Calculated properties

Formula, Space group, Case, Functional, V/N [Å³/atom]
Y2Sc2O, "P4/mmm, no. 123", -, DFT-r2SCAN, 21.9
NaGe2H3O5, P1, -, DFT-HSE06, 13.9
In2MnZnF6, "Fm-3m, no. 225", +2% biaxial strain in the (110) plane, DFT-r2SCAN, 14.8
FrAgF5, "C2/m, no. 12", -1% biaxial strain in the (010) plane, DFT-PBEsol, 18.3
NaLaIn2I6, "R3, no. 146", -, DFT-r2SCAN, 45.5
Y2SnSe4, C2/m, -, optB88-vdW, 30.2
Mg3BeN2O, P4/mmm, -, DFT-r2SCAN, 10.2
ZnPt2In, "Pmm2, no. 25", +1% biaxial strain in the (010) plane, HSE12, 16.2